First-principles data

TiTaNb2Co8 [P-4m2], Sc substituting for Nb, 1 in 4 by MS0 (remark: doubtful) → net μ_spin per cell 18.01 Bohr magnetons
Pb2AlTaO6 [R-3], Si substituting for Al, 1 in 4 by vdW-DF-cx (remark: doubtful: the moment doesn't fit the electron count, so bands are partly filled on this k-mesh) → net μ_spin per cell 0.776 Bohr magnetons, max. atomic spin moment ms 0.095 Bohr magnetons
Zr2TiGeO8 [P2], Al substituting for Ge, 1 in 4 by WC → net μ_spin per cell 1 Bohr magnetons, max. atomic spin moment ms 0.410 Bohr magnetons
monoclinic lanthanum disilicate [C2/m, no. 12], F(O) defect (site 1 of 3), 1 out of 21 by DFT-r2SCAN → net μ_spin per cell 1 Bohr magnetons, max. atomic spin moment ms 0.126 Bohr magnetons